DFT results

crystal & symmetry & system & theory & remark & result \\
\hline
Ru2AgCu3 & Amm2 & - & r²SCAN & - & lowest optical phonon at the zone centre (negative if imaginary) 55.22 cm⁻¹ \\
BiMoN3 & Cmcm & -3% biaxial strain in the (001) plane, other dimensions held & r²SCAN & - & energy relative to the unstrained cell 23.49 meV/atom; mean in-plane stress, positive in tension -9.681 GPa \\
NaBiF6 & R-3 & - & PBE0@PBE & - & calculated smallest direct gap 6.089 eV \\
RuRh3Ga4 & P4/mmm & - & PBEsol & - & bulk modulus 215 GPa \\
CuInBr4 & I-4 & - & PET-OMAD-S+D3(BJ) (machine-learned potential) & - & lowest optical phonon at the zone centre (negative if imaginary) 50.20 cm⁻¹; mean lattice thermal conductivity at 300 K 0.503 W/(m K); lattice thermal conductivity across the c axis at 300 K 0.486 W/(m K); lattice thermal conductivity along the c axis at 300 K 0.538 W/(m K); mean lattice thermal conductivity at 300 K with a single isotope of each element 0.504 W/(m K) \\
B5N4P & I-4 & - & GFN1-xTB (tight binding) & - & hole mass (harmonic mean over directions) 0.814 m_e; shear modulus (Hill average) 267.5 GPa; Young's modulus (Hill average) 622.9 GPa; elastic constant C11 630.4 GPa; elastic constant C12 124.3 GPa \\
CaIrO3-type MgGeO3 & - & (010) biaxial strain, ε_∥ = +2%, ε_⊥ = 0 & r²SCAN & - & mean distance to the nearest neighbour 1.947 Å; shortest distance from Ge to its first shell of neighbours 1.924 Å; longest distance from Ge to its first shell of neighbours 1.928 Å \\
CaMg3O4 & Cmmm & - & PET-OMAD-S (machine-learned potential) & - & shear modulus (Hill average) 101.3 GPa; Young's modulus (Hill average) 244.4 GPa; Poisson's ratio (Hill average) 0.206; longitudinal speed of sound in a polycrystal 8.827 km/s; transverse speed of sound in a polycrystal 5.368 km/s; elastic Debye temperature 807.5 K \\
ordered Ba0.25Sr0.5Ca0.25S & P2/m & - & r²SCAN & doubtful & mean electron mass 0.43 electron masses \\
RbInSbH & P3m1 & - & HSE06 & - & calculated band gap 1.3 eV \\
In2Al2P3As & P-4m2 & - & GFN1-xTB (tight binding) & - & volume 24 Å³ per atom \\
CaHfO3 & Cmcm & - & HISS+SOC & - & volume 12 Å³ per atom \\
ordered Ga0.2Al0.8As & Cm & - & HSE06 & - & calculated smallest direct gap 2.514 eV \\
wolframite-type InVO4 & P2/c & - & PBEsol+DMFT & - & largest lasting moment of a d shell in the paramagnet 0.065 μB; largest instantaneous moment of a d shell 1.453 μB \\
Pd6Ge2S & P-62m & - & HSE06 & - & calculated band gap 0.0 eV \\
ordered Sr1.5Ca1.5Ga2As4 & C2 & - & PET-MAD-S 1.6 (machine-learned potential) & - & energy of formation -1.0 eV per atom \\